Calculated properties

[HSE06] SnInBr3 (space group No. 161): net moment = 0.0 μB per atom
[r2SCAN] Mg5Pr (space group No. 191) (remark: 4f moments left out): net moment = 0.0 μB per atom